{"compound": "Ga7PAs4Sb2", "space_group": "#5", "system": "neutral As-on-Sb antisite defect (site 2 of 2), 28-atom simulation cell, with respect to the elemental phases", "method": "PBEsol+D3", "remark": "doubtful: it includes the strain energy of another functional's geometry", "E_f [eV]": -0.5}
{"compound": "HfS2", "space_group": "#166", "method": "optB88-vdW", "electron effective mass [m_0]": 0.44}